- Mg2SSe in R-3m, +2.4% biaxial strain in the (11-20) plane: DFT-PBEsol V/N 19.5 Å³ per atom
- MoSe2, sheet: DFT-HSE06 (remark: doubtful: this k-mesh is coarse for a metal) work function 4.54 eV